Calculated properties

According to DFT-HSE06, rhombohedral SrB2PtO6 in R-3 (-3.6% biaxial strain in the (0001) plane, other dimensions held) has a computed lowest direct bandgap of 4.595 eV, a harmonic average of the effective mass of holes over crystal directions of 2.005 m0 and an avg. in-plane stress (+ = tension) of -15.12 GPa.